Nb5Cu4Si4 [I4/m] was studied in LDA, where its DOS within ~0.4 eV of E<sub>F</sub> equals 0.344 states/eV per atom. Within HSE, a neutral Ag-on-Sn antisite defect (next to 2 Ag and 5 Au) in Au<sub>7</sub>AgIn<sub>6</sub>Sn<sub>2</sub> [Pmm2] (vs. pure elements, 32 atoms/cell) (remark: doubtful: it includes the strain energy of another functional's geometry) is found to have a defect formation energy of 0.01 eV.